Crystal & Space group & Case & Functional & Remark & Result \\
\hline
Ti$_{2}$NiAl & I4/mmm & (100) slab, d$_{slab}$ = 6.2 Å & HSE06 & - & near-Fermi-level density of states (DOS, window half-width ≈ 0.2 eV) 0.656 states/eV per atom \\
Mg$_{3}$Y$_{2}$Sc & P4/mmm & - & r²SCAN & - & near-Fermi-level density of states (DOS, window half-width ≈ 0.2 eV) 1.117 states/eV per atom \\
Ca$_{2}$Ir$_{2}$In & - & (100) film, about 10 Å thick, orientation given in the ordered crystal's axes, with strontium in place of the outermost calcium & PBEsol & - & near-Fermi-level density of states (DOS, window half-width ≈ 0.2 eV) 0.541 states/eV per atom \\
Ti2N & P-31m & (10-11) surface, 12.9 Å film & BEEF-vdW & - & near-Fermi-level density of states (DOS, window half-width ≈ 0.2 eV) 0.929 states/eV per atom \\
CaPtSiGe$_{2}$ & I4mm & (100) slab, d$_{slab}$ = 8.7 Å & r²SCAN+SOC & doubtful & near-Fermi-level density of states (DOS, window half-width ≈ 0.2 eV) 0.367 states/eV per atom \\
PdAuCu$_{3}$ & C2/c & (001) slab, d$_{slab}$ = 4.3 Å & r²SCAN & - & near-Fermi-level density of states (DOS, window half-width ≈ 0.2 eV) 0.423 states/eV per atom \\
SrAu2ZnGa & I-4m2 & (100) surface, 10.7 Å film & HSE06 & - & near-Fermi-level density of states (DOS, window half-width ≈ 0.2 eV) 0.455 states/eV per atom \\
SrPdAl$_{3}$ & - & (100) film, ca. 13 Å thick, outermost aluminum exchanged for magnesium & PBEsol & - & near-Fermi-level density of states (DOS, window half-width ≈ 0.2 eV) 0.510 states/eV per atom \\
YSc4Pd5 & P4/mmm & (101) surface, 9.8 Å film & r²SCAN & - & near-Fermi-level density of states (DOS, window half-width ≈ 0.2 eV) 0.621 states/eV per atom \\
AgCrTe$_{2}$ & R-3m & (10-10) slab, d$_{slab}$ = 3.4 Å & HSE06 & - & near-Fermi-level density of states (DOS, window half-width ≈ 0.2 eV) 0.269 states/eV per atom; DOS spin polarization near E$_{F}$ 74.85 %; largest atomic spin magnetic moment 3.739 μB \\
CrPt$_{5}$ & P4/mmm & (110) slab, d$_{slab}$ = 7.7 Å & MGGAC & - & near-Fermi-level density of states (DOS, window half-width ≈ 0.2 eV) 0.981 states/eV per atom; DOS spin polarization near E$_{F}$ 28.47 %; largest atomic spin magnetic moment 3.819 μB \\
Hf$_{4}$VC$_{5}$ & I4/mmm & (001) slab, d$_{slab}$ = 11.2 Å & PBEsol & - & near-Fermi-level density of states (DOS, window half-width ≈ 0.2 eV) 0.276 states/eV per atom \\
Ni$_{6}$In$_{2}$N & Fm-3m & (111) slab, d$_{slab}$ = 8.7 Å & N12 & - & near-Fermi-level density of states (DOS, window half-width ≈ 0.2 eV) 0.725 states/eV per atom \\
Au$_{5}$CuSn$_{6}$ & P-31m & (10-10) slab, d$_{slab}$ = 6.4 Å & PBEsol & - & near-Fermi-level density of states (DOS, window half-width ≈ 0.2 eV) 0.607 states/eV per atom \\
RuRh2 & I4/mmm & (001) surface, 22.7 Å film & MS-PBEl & - & near-Fermi-level density of states (DOS, window half-width ≈ 0.2 eV) 1.015 states/eV per atom \\
YNi$_{2}$SiP & I4mm & (100) slab, d$_{slab}$ = 7.7 Å & HSEsol & - & near-Fermi-level density of states (DOS, window half-width ≈ 0.2 eV) 0.354 states/eV per atom \\
CoCu$_{4}$ & R-3m & - & r²SCAN & - & near-Fermi-level density of states (DOS, window half-width ≈ 0.2 eV) 0.420 states/eV per atom; DOS spin polarization near E$_{F}$ -33.48 %; largest atomic spin magnetic moment 1.933 μB \\
Hf$_{2}$ZrIn$_{3}$ & Cmmm & - & HSE06 & - & near-Fermi-level density of states (DOS, window half-width ≈ 0.2 eV) 0.471 states/eV per atom \\
BaCu2Al & P63/mmc & (10-10) surface, 3.7 Å film & r²SCAN & doubtful & near-Fermi-level density of states (DOS, window half-width ≈ 0.2 eV) 0.792 states/eV per atom \\
La$_{2}$Rh & - & (11-20) film, ca. 8 Å thick, outermost lanthanum exchanged for cerium & optPBE-vdW & - & near-Fermi-level density of states (DOS, window half-width ≈ 0.2 eV) 2.808 states/eV per atom; DOS spin polarization near E$_{F}$ 56.78 %; largest atomic spin magnetic moment 0.954 μB \\
MnCo$_{3}$Al$_{4}$ & P4/mmm & - & WC & - & near-Fermi-level density of states (DOS, window half-width ≈ 0.2 eV) 0.487 states/eV per atom; DOS spin polarization near E$_{F}$ -13.03 %; largest atomic spin magnetic moment 2.066 μB \\
TaNbMnB4 & Imm2 & (010) surface, 8.0 Å film & HSE06 & - & near-Fermi-level density of states (DOS, window half-width ≈ 0.2 eV) 0.268 states/eV per atom; DOS spin polarization near E$_{F}$ -4.62 %; largest atomic spin magnetic moment 3.589 μB \\
HfZrAg$_{2}$ & P4mm & (110) slab, d$_{slab}$ = 4.8 Å & r²SCAN+SOC & - & near-Fermi-level density of states (DOS, window half-width ≈ 0.2 eV) 1.095 states/eV per atom \\
CaMgGa$_{2}$Al & - & (100) film, ≈11-Å-thick layer & HSE06 & - & near-Fermi-level density of states (DOS, window half-width ≈ 0.2 eV) 0.313 states/eV per atom \\